Computed values

Crystal	System	Theory	Remark	Result
unsupported (100) nanosheet comprising 8 cationic layers of orthorhombic Pca21-Hf$_{0.5}$Zr$_{0.5}$O$_2$	polar axis: c, ordering: alternate Hf/Zr planes, surface substitution: O → 2 F, count on each face: 2 per 26 Å² cell	r2SCAN+rVV10	the same calculation in HSE06 missed its lab check; the k-mesh can miss a band edge	ionization energy from the bulk VBM at the positive polar surface 9.32 eV; bulk-based ionization potential (IP) of the negative polar face 9.51 eV
unsupported (101) nanosheet comprising 3 cationic layers of orthorhombic Pca21-ZrO$_2$	uncapped clean surfaces, c-axis polar, sides named for the polarization inherited from the bulk on cutting	HSE06 on r2SCAN+rVV10 geometries	not checked against measurements; the film left that phase as it relaxed, and what it became depends on the search; the k-mesh can miss a band edge	surface ionization energy at the positive end of the polarization 7.70 eV; ionization potential (IP) of the negative polar face 7.70 eV; electron affinity of the positive polar surface 2.81 eV; EA of the negatively polarized surface 2.81 eV; computed band gap (counting any surface states) 4.90 eV
unsupported (001) nanosheet comprising 6 cationic layers of orthorhombic Pca21-HfO$_2$	biaxially strained by +1.5%, positive and negative faces capped with OH⁻ and H⁺ respectively, 1 of each per 27 Å² cell, polar axis [001]	r2SCAN+rVV10	the same calculation in HSE06 missed its lab check; sensitive to the arrangement of H; the k-mesh can miss a band edge	ionization energy from the bulk VBM at the positive polar surface 6.93 eV; bulk-based ionization potential (IP) of the negative polar face 6.63 eV